| compound | symmetry | theory | remark | E<sub>onset</sub> (direct absorption, α = 1/μm) [eV] | calculated absorption edge offset above E<sub>g</sub> [eV] | E<sub>onset</sub> (direct absorption, α = 10/μm) [eV] | α at 589 nm (direct transitions only) [per μm] | ideal solar cell efficiency for a 0.5 μm thick absorber with direct absorption only [%] |
|---|---|---|---|---|---|---|---|---|
| KCaPrBr<sub>6</sub> | P-31c, trigonal | r²SCAN+rVV10 shifted to the HSE06 gap | 4f levels left out | 5.47 | 0.09 | 5.58 | 0.00 | 0.0 |
| RbAgMoO<sub>4</sub> | P2<sub>1</sub>/m, monoclinic | r²SCAN shifted to the HSE06 gap | - | 4.24 | 0.07 | 4.85 | 0.00 | 0.0 |
| CsBi(SO<sub>4</sub>)<sub>2</sub> | R-3, rhombohedral | r²SCAN shifted to the HSE06 gap with spin–orbit coupling | - | 4.69 | 0.02 | 4.69 | 0.00 | 0.0 |
| Li<sub>3</sub>Ra<sub>2</sub>TaN<sub>4</sub> | C2/c, monoclinic | r²SCAN shifted to the HSE06 gap | - | 3.41 | 0.27 | 3.67 | 0.00 | 1.7 |
| YScCmSbO7 | Imma | r²SCAN shifted to the HSE06 gap | - | 4.88 | 0.67 | 5.98 | 0.00 | 0.0 |
| Ca2Mn2O7 | P-1 | r²SCAN+U shifted to the HSE06 gap | - | 3.14 | 0.05 | 3.49 | 0.00 | 2.7 |
| C13H22O5 | P-1 | r²SCAN+rVV10 shifted to the HSE06 gap | - | 6.73 | 0.31 | 7.87 | 0.00 | 0.0 |
| laurionite-type Pb(OH)Br | - | r²SCAN shifted to the HSE06 gap | - | 4.18 | 0.06 | 4.61 | 0.00 | 0.0 |
| Sr<sub>2</sub>SmPaO<sub>6</sub> | P2<sub>1</sub>/c, monoclinic | r²SCAN shifted to the HSE06 gap | 4f levels left out | 5.70 | 0.28 | 6.39 | 0.00 | 0.0 |
| Li2ZnGeO4 | Pc | r²SCAN shifted to the HSE06 gap | - | 5.12 | 0.03 | 5.59 | 0.00 | 0.0 |
| BaEr2Si3O10 | P21/m | r²SCAN shifted to the HSE06 gap | 4f levels left out | 7.14 | 0.50 | 8.01 | 0.00 | 0.0 |
| Li<sub>2</sub>MnF<sub>5</sub> | C2/c, monoclinic | r²SCAN+U shifted to the HSE06 gap | - | 4.23 | 0.01 | 6.88 | 0.00 | 0.0 |
| BaYON | Pca2<sub>1</sub>, orthorhombic | r²SCAN shifted to the HSE06 gap | - | 3.15 | 0.35 | 3.54 | 0.00 | 3.8 |
| Sr<sub>2</sub>NiMoO<sub>6</sub> | I4/m, tetragonal | r²SCAN+U shifted to the HSE06 gap | - | 3.64 | 0.19 | 3.83 | 0.00 | 0.7 |
| CoTcF6 | R-3 | r²SCAN+U shifted to the HSE06 gap | - | 4.86 | 1.09 | 5.26 | 0.00 | 0.0 |
| Cs3ScTa2O8 | P-3m1 | r²SCAN shifted to the HSE06 gap | - | 6.23 | 0.16 | 6.62 | 0.00 | 0.0 |